With DFT-HSE06, we obtain for the Si_Hf–Sn_Hf complex in m-HfO2 (lowest-energy configuration for each charge state) (remark: the supercell may bias an open shell's anisotropy; not checked against measurements) a (+1/0) charge transition level above the VBM at -1.5% hydrostatic volume change of 0.763 eV, a (+1/0) charge transition level above the VBM at +1.5% hydrostatic volume change of 0.832 eV, a (+1/0) charge transition level above the VBM at -2% biaxial strain in the (001) plane of 0.704 eV, a (+1/0) charge transition level above the VBM at +2% biaxial strain in the (001) plane of 0.947 eV, a (+1/0) charge transition level above the VBM at -1% strain under uniaxial stress along [100] of 0.786 eV and a (+1/0) charge transition level above the VBM at +1% strain under uniaxial stress along [100] of 0.791 eV. With TASK on r²SCAN geometries, we obtain for Ge:Cd (Fd-3m, 3.12 at.% substitutional, N_Cd = 1.4×10²¹ cm⁻³) (neutral dopants in a periodic supercell, undoped r2SCAN lattice parameters, without SOC, CBM taken at L) (remark: not checked against measurements) an energy of the VBM above the Fermi level for the undoped host at the same hole concentration, assuming rigid bands of 0.796 eV and a g(EF) of the undoped host in the rigid-band model at equal hole concentration of 6.4e+21 per eV per cm³. Calculations on the reaction HF(g) → F(surface) + 1/2 H2(g) on F-adsorbed Au(100) (θ = 8.9 F/nm², initially adsorbate-free surface) (1.34 nm² supercell) with rev-vdW-DF2//r²SCAN+rVV10 (remark: r2SCAN+rVV10 missed its lab check; a rebuilt layer, which a real surface needn't reach) yield a coverage-averaged reaction energy, 0 → this coverage of 0.95 eV. With r²SCAN+rVV10//rev-vdW-DF2, we obtain for N2H4* → NH2NH* + H*, Rh(111), 2.5 Me-amd nm⁻² precoverage (1.57 nm² cell, Me-amd: N,N'-dimethylacetamidinate) (remark: the same calculation in rev-vdW-DF2 missed its lab check on clean surfaces' barriers; the slab's lower magnetic state isn't used) an Ea from the adsorbed reactant of 0.80 eV and a reverse Ea relative to isolated adsorbed products of 1.32 eV. With rev-vdW-DF2, we obtain for the reaction Ti(N(CH3)2)2Cl2* + Si* → Ti(N(CH3)2)2Cl* + SiCl* on Si-terminated C49-TiSi2(021) (axes a < c < b) (remark: this method puts whole depositions too far uphill) a surface reaction energy ΔE, each adsorbate in its own cell of -0.22 eV. Calculations on the reaction HBr(g) → Br(surface) + 1/2 H2(g) on Br/GaAs(110) with 4.4 Br atoms nm⁻² adsorbed on the originally clean surface (1.35 nm² supercell) with r²SCAN+rVV10 (remark: this method missed its lab check on metals; a rebuilt layer, which a real surface needn't reach) yield a coverage-averaged reaction energy, 0 → this coverage of -1.16 eV. Calculations on the gas-phase protolysis GeCl2(OH)2 + H2O → GeCl(OH)3 + HCl with transition-state theory with Eckart tunneling on ωB97M-V//ωB97X-D3(BJ) (remark: this method missed its lab check on rates; part of the path wasn't followed, so the barrier may be higher) yield a log10 of the per-collision reaction probability at 100 °C in the high-pressure limit of -12.4, a log10 of the per-collision reaction probability at 200 °C in the high-pressure limit of -11.0, a log10 of the per-collision reaction probability at 300 °C in the high-pressure limit of -10.0 and a log10 of the per-collision reaction probability at 400 °C in the high-pressure limit of -9.3. Calculations on an O atom (neighbours Ga at 1.87 Å (which has 4 O), Ga at 1.90 Å (5 O), Ga at 1.96 Å (4 O); 2.37 Å from the defect) at interstitial H (charge -1; as H on metal; nearest metals Ga at 1.7 Å, Ga at 1.9 Å, Ga at 2.8 Å, Ga at 3.2 Å and Ga at 3.3 Å) in amorphous-phase Ga2O3 with HSE06 ΔSCF on r²SCAN geometries (remark: not checked against measurements; a learned potential made the glass; usually not the lowest form at this charge; without the cell's charged background, about 0.2 eV higher per unit of positive charge) yield an oxygen 1s core-level binding energy minus its mean value in the film without defects of -0.96 eV. With DFT-r2SCAN, we obtain for an In atom (bonded to 5 O; 2.55 Å from the defect) at interstitial H (charge -1; as a hydroxyl; nearest metals Ga at 2.4 Å, In at 2.5 Å, In at 2.6 Å, Ga at 2.6 Å and Ga at 2.8 Å) in amorphous In-Ga oxide (In:Ga = 1:1) (remark: such values missed their lab check, which had only other elements; a learned potential made the glass; it may ionize in a larger cell; metals trap two of the electrons, and in HSE06 such forms are almost never as stable as charge +1; includes a lasting rearrangement of the glass) a ¹¹⁵In NMR quadrupolar coupling parameter C_Q of 271 MHz and an EFG tensor asymmetry of 0.58. Calculations on an O atom (bonded to 2 In and 2 Zn; 2.99 Å from the defect) at an O vacancy with one H 2.5 Å away (charge -1; as H on metal; the missing O was bonded to 1 In and 3 Zn; the metals nearest to the vacant site are In at 1.6 Å, Zn at 1.8 Å, Zn at 1.8 Å, Zn at 2.1 Å and In at 3.4 Å) in amorphous In-Zn-O with In:Zn = 1:2 with DFT-r2SCAN (remark: such values missed their lab check; a learned potential made the glass; it may ionize in a larger cell; metals trap two of the electrons, and in HSE06 such forms are almost never as stable as charge +1) yield a ¹⁷O quadrupolar coupling constant C_Q of -2.88 MHz and an EFG tensor asymmetry of 0.32. With BEEF-vdW on rev-vdW-DF2 geometries, we obtain for an ordered monolayer of the phosphonic acid C12H27O3P (R-PO(OH)2 → RPO3* + H2, R = dodecyl) on clean Ni(111) (coverage 3.85 molecules nm⁻², 1 per surface cell) (remark: not checked against measurements) a ΔE_rxn per molecule (vs uncoated surface + gas, negative if favourable) of -0.74 eV and a bare-substrate work function of 5.28 eV. With ωB97M-V//ωB97X-D3(BJ), we obtain for the gas-phase Hf(CH3)3I···Al(CH3)3 adduct formed prior to ligand exchange to Hf(CH3)4 and Al(CH3)2I (spin multiplicity 1) (remark: not checked against measurements) a ΔH_298 with respect to the isolated reactants of -71.2 kJ mol⁻¹. With r²SCAN+rVV10, we obtain for Re_As in As2Se3 (C2/m) (at the 4i position with 6 Se nearest neighbours at 2.68 Å on average) a nearest-neighbor Re-Se distance (charge state +2) of 2.44 Å, an off-center displacement of Re (charge state +2) of 0.12 Å, a nearest-neighbor Re-Se distance (charge state +1) of 2.47 Å, an off-center displacement of Re (charge state +1) of 0.15 Å, a nearest-neighbor Re-As distance (charge state -1) of 2.46 Å and an off-center displacement of Re (charge state -1) of 0.53 Å. Calculations on interstitial Ta in α-Al2O3 (R-3c) (charge +2, spin 1/2, about Ci symmetry, nucleus: Al with 6 O at 1.80 to 2.00 Å, 2.91 Å from the atom with the most spin, mean of 2 alike) with DFT-HSE06 (remark: this charge is never the stable one) yield a ∫(ρ↑ − ρ↓) dV over the atom's Voronoi cell of 0.003 electrons, a s-projected spin magnetization within the atom's PAW sphere of 0.001 electrons and a d-projected spin magnetization within the atom's PAW sphere of 0.001 electrons. With r²SCAN+rVV10 on rev-vdW-DF2 geometries, we obtain for an ordered monolayer of the phosphonic acid C11H26NO3P (R-PO(OH)2 → RPO3H* + ½ H2, R = 11-aminoundecyl) on clean Cu(100) (remark: this kind of calculation missed its lab check; at one density or more, a proton has passed between the heads, so the equation gives their average form) a grafting density giving the lowest per-molecule energy (of 3.94, 4.51 and 5.26) of 4.51 molecules/nm². With DFT-HSE06, we obtain for Ag on Ti's site in tetragonal SrTiO3 (I4/mcm) (net spin 2 μB at charge -1 and 1 μB at charge -2) (remark: depends on the cell's size; may include a distortion of the host itself; such energies were too low in their lab check) a photon energy of vertical emission on electron capture at charge -1, if radiative of 0.79 eV, a vertical photoionisation energy for electron release from charge state -2 of 2.83 eV, a vertical PL energy, valence band hole captured by the defect at q = -2 of 0.52 eV and a Franck-Condon photoionization energy for hole release from charge -1 of 2.56 eV. With r²SCAN on HSE06 geometries, we obtain for the B_C–F_i complex in 4H-SiC (P63mc) (4H polytype, charge -1, spin 1/2, on the quasi-cubic site of C, about Cs symmetry, nucleus: B with 4 Si at 1.91 to 2.03 Å and 1 F at 2.14 Å, part of the defect and with the most spin) (remark: this charge is never the stable one) an e²qQ/h for ¹¹B of 1.98 MHz and a ∫(ρ↑ − ρ↓) dV over the atom's Voronoi cell of 0.411 electrons. With ωB97M-V//r²SCAN+rVV10, we obtain for the reaction Ti* + 4 F* + 3 HCOOH(g) → Ti vacancy + TiF(HCOO)3(g) + 3 HF(g) at a top Ti atom (originally bonded to 4 O and 2 F) on fluorinated anatase TiO2(101) at 10.3 F/nm² (1.16 nm² supercell) (remark: r2SCAN+rVV10 missed its lab check on which materials etch) an overall reaction energy per atom removed of 4.68 eV. Calculations on the etch step (*Si)3Si(OH) + HF(g) + H2O(g) → (*Si)2SiF(OH) + *SiH + H2O(g) (HF breaking the Si-Si back bond, with H2O as the proton's relay) on OH-Si(111) (every atop Si site bearing one OH) (cell area 1.15 nm²) with RPBE//r²SCAN+rVV10 (remark: not checked against measurements) yield a combined adsorption energy E_ads of both molecules in the pre-reaction complex (negative if favourable) of -0.82 eV, an E_rxn (non-interacting products minus non-interacting reactants) of -0.11 eV, a relative energy of the adsorbed product state (separated reactants = 0) of -0.30 eV and a desorption energy of the gas-phase product of 0.19 eV. Calculations on 4H-SiC (P63mc) with Cd on 6.25% of the Si sites (3.0×10²¹ cm⁻³) (periodic array of neutral dopants, site beside 4 C (hexagonal), at the undoped r2SCAN lattice, site symmetry 3m, no spin-orbit coupling) with HSE06 on r²SCAN geometries (remark: not checked against measurements; another form is close in energy, and other methods may prefer it; one dopant per cell can't show mixed charge states) yield a number of delocalized host-band carriers per dopant atom of 0.00. Calculations on the reaction HCl(g) → HCl(surface, split or whole) on hydroxyl-terminated monoclinic ZrO2(-111) with 4.5 bridging OH/nm², loaded with 3.0 HCl/nm² (1.33 nm² supercell) with rev-vdW-DF2//r²SCAN+rVV10 (remark: not checked against measurements; a rebuilt layer, which a real surface needn't reach) yield a coverage-averaged reaction energy, 0 → this coverage of -1.59 eV and a mean ΔE_rxn from 1.5 nm⁻² up to this coverage of -1.52 eV. Calculations on a C atom (bonded to 4 Si at 1.89 to 1.90 Å; 3.2 Å from the defect's centre; 3.2 Å into the 4H-SiC from the interface at the C face (000-1) of 4H-SiC) at interstitial H (charge +1; 2.3 Å into the 4H-SiC from the interface at the C face (000-1) of 4H-SiC) in a stack of SiO2/4H-SiC structure (polar faces) after nitridation with HSE06 ΔSCF (remark: atoms' shifts narrowly missed their lab check; one small model of the interface) yield a ΔBE(C 1s) vs. the interior average of defect-free 4H-SiC of 0.46 eV. With PBEsol on r²SCAN geometries, we obtain for Be_B in zirconium boride (ZrB2) (P6/mmm) (remark: not checked against measurements; may not be converged with the cell's size) a Be impurity formation energy, referenced to bulk Be and bulk B of 0.97 eV. Calculations on the surface reaction SiCl2_ad → SiCl_ad + Cl_ad on Si-terminated Mo3Si(110) in the presence of 14.8 coadsorbed F per nm² (supercell area of 1.35 nm²) with harmonic transition-state theory on rev-vdW-DF2 (remark: this method missed its lab check on clean surfaces' barriers; the surface itself rearranges; the layer rearranges into a lower form than its reference; the layer has a lower arrangement that the search missed; the barrier may be too high, as the path starts above the reactants' lowest state; counts from the reactant's rearranged layer; the top may be too high, as its layer is in a higher form than the reactant's; may include a further rebuilding of the surface; only an estimate, as no saddle converged) yield a base-10 logarithm of the forward reaction rate constant in s⁻¹ at 200 °C of -1.4, a base-10 logarithm of the forward reaction rate constant in s⁻¹ at 300 °C of 0.9 and a base-10 logarithm of the forward reaction rate constant in s⁻¹ at 400 °C of 2.5. Calculations on Cd on Ga's site next to In on Ga's site in wurtzite GaN (P63mc) (charge 0, spin 1/2, about Cs symmetry) with PBEsol on HSE06 geometries yield an integrated spin density summed over all Cd sites of 0.04 electrons, an integrated spin density summed over all Ga sites of 0.00 electrons, an integrated spin density summed over all In sites of 0.00 electrons and an integrated spin density summed over all N sites of 0.95 electrons. Calculations on an O atom (bonded to 4 In at 2.12 to 2.41 Å) in amorphous In-Ga-Zn oxide (In:Ga:Zn = 5:1:3) (defect-free, quenched sample 6) with r²SCAN with semicore states (remark: such values missed their lab check; a learned potential made the glass; the sign means little, as η is near 1) yield a ¹⁷O quadrupolar coupling constant C_Q of -2.64 MHz. Calculations on grain-boundary Re in bcc W, S3 (111)[1-10] symmetric tilt boundary (1 solute atom per 0.70 nm²) with DFT-r2SCAN (remark: only its sign was checked against measurements) yield a Rice-Wang ΔW_sep per solute, most favorable free-surface site on either side of the fracture (< 0 embrittling) of 0.13 eV and a ΔW_sep per unit area with the solute on its preferred fracture surface, at the most stable site of 0.03 J/m^2. Calculations on an O vacancy with added H near the interface of amorphous SiO2 on amorphous InGaZnO4 (3.1 Å into the amorphous InGaZnO4 from interface 2) with DFT-HSE06 (remark: one site in one model; a lower structure may be missing; the passivant doesn't stay bonded at the defect; an unsure charge correction; its depth differs with its charge; not checked against measurements) yield a hydrogen binding energy (positive when bound, relative to the free atom) for EF at the top of the valence band of amorphous InGaZnO4 of 5.19 eV and an Eb(H) at EF = midgap of a-InGaZnO4 (vs. free H atom, Eb > 0 means bound) of 3.88 eV. Calculations on amorphous Hf41Si11N48 with one Hf atom replaced by In (site average) with RPBE on r²SCAN geometries (remark: not checked against measurements; a learned potential made the glass; some hops differ from the host atom's; sites were chosen for an easy hop of the host's atom) yield a vacancy binding energy, Eb, with a neighbouring Hf vacancy (positive if attractive) of 0.01 eV. Calculations on the gas-phase insertion reaction of SiF2 with RuCl2(CO)3 giving Ru(SiClF2)Cl(CO)3 with transition-state theory with Eckart tunneling on CCSD(T)//ωB97X-D3(BJ) (ωB97X-V for some structures) (remark: the same calculation in ωB97M-V missed its lab check on rates; in ωB97M-V at 300 °C it's limited by collisions, so only an upper bound; part of the path wasn't followed, so the barrier may be higher; overstated, as the saddle lies below the reactants; may be far slower at low pressure; its basis overbinds saddles with such heavy atoms, so the barrier is probably too low) yield a log10 of the high-pressure-limit rate constant (cm³ molecule⁻¹ s⁻¹) at 100 °C of -9.5, a log10 of the high-pressure-limit rate constant (cm³ molecule⁻¹ s⁻¹) at 200 °C of -9.5, a log10 of the high-pressure-limit rate constant (cm³ molecule⁻¹ s⁻¹) at 300 °C of -9.4 and a log10 of the high-pressure-limit rate constant (cm³ molecule⁻¹ s⁻¹) at 400 °C of -9.4. Calculations on Cr diffusion by exchange with a vacancy in titanium nitride (Ti2N) (P42/mnm) (Ti-site species + V_Ti pair, chemical-potential range cut off by elemental precipitation or spontaneous vacancies, stability against other compounds not imposed) with DFT-r2SCAN (remark: this method missed its lab check; diffusion in real samples may be far faster) yield an Ea for diffusion, equilibrium cv, Ti-rich of 5.94 eV and an Ea for diffusion, equilibrium cv, N-rich of 3.74 eV. With LAK on r²SCAN geometries, we obtain for InGaZnO4 (R3m) with W on 4% of the Ga sites (4.9×10²⁰ cm⁻³) (crystal with Ga and Zn in separate layers, periodic array of neutral dopants, at the undoped r2SCAN lattice, site symmetry 3m, no spin-orbit coupling) (remark: not checked against measurements; another form is close in energy, and other methods may prefer it) a band velocity renormalization v/v_undoped at the Fermi surface (corrected for Brillouin-zone folding) of 0.99, a Fermi-surface spectral weight of the unfolded band of 99 %, a W contribution to the band at the Fermi level of 0.4 % and a projection of the pristine host band onto the atom the dopant replaces, at the Fermi surface of 0.7 %.